First-principles data

Compound; Method; Remark; Dens. [g/cm^3]
a-In5Ge9As5Se81 (at.%); r2SCAN+rVV10; a learned potential made the glass; 4.40
amorphous Hf54Sc46 oxynitride with 50% N; r2SCAN+rVV10; a learned potential made the glass; 7.35